1. loss of one I atom from adsorbed AlF2I to the surface, forming AlF2* and I*, on Al-terminated Ni2Al3(10-11): rev-vdW-DF2 Al–I distance in the transition state, breaking bond 3.43 Å, absolute value of the transition-state imaginary frequency, frozen slab 28 cm-1, net adsorbate charge at the transition state from Bader analysis -1.44 e, change in forward activation energy on including zero-point energy -0.01 eV
2. reaction AlBrI* → AlBr* + I* on Al-terminated D023-ZrAl3(110): rev-vdW-DF2 Al–I distance in the transition state, breaking bond 3.06 Å, absolute value of the transition-state imaginary frequency, frozen slab 30 cm-1, net adsorbate charge at the transition state from Bader analysis -0.78 e, change in forward activation energy on including zero-point energy -0.01 eV